| Crystal | Space group | Case | Functional | Typical distance from Cu to the nearest Cu [Å] | Typical distance from Cu to the nearest Ta [Å] | Typical distance from Ta to the nearest Ta [Å] |
|---|---|---|---|---|---|---|
| tantalum (Ta) | Im-3m | randomly placed Cu atoms on Ta sites, 3.0 for every 100 atomic sites of the perfect crystal | DFT (PBEsol) | 4.69 | 2.80 | 2.81 |